Computed values

| Formula | Space group | System | Functional | Result | expt. |
|---|---|---|---|---|---|
| Ni3Ca2As | R-3m | - | PBEsol | formation energy -0.4 eV per atom | - |
| Ge3Si4C3 | R3m | pressure: 1.5 GPa | r²SCAN | volume 15 Å³ per atom | - |
| tetragonal β-Bi2O3 | - | +1% isotropic strain within the (001) plane | HSE06 | calculated smallest direct gap 2.660 eV | unstrained Bi2O3 (β, tetragonal, P-421c): band gap = 2.58 eV |
| Hg2Cd2Se3Te | P3m1 | - | PET-MAD-S 1.6 (machine-learned potential) | formation energy -0.5 eV per atom | - |
| C16H6S6 | C2/c | pressure: 1.5 GPa | HSE06+D3(BJ) | calculated band gap 2.0 eV | - |
| LuTe | P-6m2 | - | r²SCAN | formation energy -1.3 eV per atom | - |
| Au2PtTi3 | P4/mmm | - | r2SCAN+SOC | density of states within about 0.2 eV of the Fermi level 1.075 states/eV per atom; largest spin moment on one atom 0.912 μB; largest orbital moment on one atom, in size 0.031 μB | - |
| NiRuY2Ge4 | Amm2 | - | r²SCAN | elastic Debye temperature 253.0 K | - |